Within BLYP, monoclinic Pd₆Ni₂AuSn₃ (C2/m, monoclinic) is found to have a density of states within about 0.4 eV of the Fermi energy of 0.381 states/eV per atom.
tetragonal Co₄AlB (I422, tetragonal) (120° magnetic spiral) was studied in SOGGA, where its density of states within about 0.4 eV of the Fermi energy equals 1.434 states/eV per atom, its largest local magnetic moment (spin contribution) equals 0.643 Bohr magnetons and its E − E(parallel-spin start) equals 57.57 meV per Co atom.
Within r2SCAN+SOC, HfV2In (P4/mmm) (remark: not the ground state; doubtful) is found to have a density of states within about 0.2 eV of the Fermi energy of 1.297 states/eV per atom.
monoclinic Sc₃ZrRu₄ (C2/m, monoclinic) was studied in DFT (r2SCAN), where its density of states within about 0.4 eV of the Fermi energy equals 0.677 states/eV per atom.
monoclinic TiZrV₂Se₈ (P2/m, monoclinic) (pressure: 1 GPa) was studied in rev-vdW-DF2, where its computed energy gap equals 0.0 eV.
Within DFT (PBEsol), monoclinic CaMg₂S₃ (C2/c, monoclinic) is found to have a hole effective mass (harmonic mean over directions) of 0.511 m₀, a G_H of 46.56 GPa, a polycrystalline Young's modulus (Hill) of 114.5 GPa, a highest zone-center phonon frequency of the computed cell of 329.7 cm-1, an E − E(Immm ordering) of -1.399 meV per atom and a Poisson's ratio (Voigt–Reuss–Hill average) of 0.230.
monoclinic SrCaO₄ (C2/m, monoclinic) was studied in SCAN (remark: doubtful), where its average electron effective mass equals 0.72 m₀.
Within PET-MAD-S 1.6 (machine-learned potential), ScAuSn (P-6m2) is found to have a heat of formation of -0.6 eV/atom.
orthorhombic PtPd₂Al (Fmmm, orthorhombic) ([100] axis strained uniaxially by -1%) was studied in DFT (PBEsol), where its computed energy gap equals 0.0 eV.
Within r2SCAN+rVV10, 3R-Nb₂CS₂ is found to have a density of states within about 0.2 eV of the Fermi energy of 0.310 states/eV per atom.
trigonal InAl₅As₄P₂ (P3m1, trigonal) (pressure: 6 GPa) was studied in hybrid DFT (HSE06), where its strong optical absorption onset E_onset at 10 μm⁻¹ equals 3.733 eV, its 589 nm reflectivity equals 24.25 %, its n(589 nm) equals 2.941, its absorption index k at 589 nm equals 0.000, its n(193 nm) equals 2.186 and its absorption index k at 193 nm equals 3.019.
Within PET-OMat-S (machine-learned potential), rhombohedral In₃Ga₄Sb₃As₄ (R3m, rhombohedral) is found to have a compression modulus of 46 GPa.
trigonal B₆P₂AsSb₃ (P3m1, trigonal) was studied in DFT (r2SCAN), where its compression modulus equals 125 GPa.
hexagonal Gd₃NiAl₃Ge₂ (P6̄2m, hexagonal) was studied in DFT (r2SCAN), where its density of states within about 0.2 eV of the Fermi energy equals 0.353 states/eV per atom, its degree of spin polarisation around E_F equals 9.06 % and its largest local magnetic moment (spin contribution) equals 6.882 Bohr magnetons.
tetragonal BaLa₂MgS₅ (I4/mcm, tetragonal) ([110] axis strained uniaxially by +2%) was studied in DFT (PBEsol), where its computed minimum direct band gap equals 1.287 eV.
Within hybrid DFT (HSE06), hexagonal Zr₅CdPb₃ (P6₃/mcm, hexagonal) (biaxial ε_∥ = +1%, (0001) plane) is found to have a computed energy gap of 0.0 eV.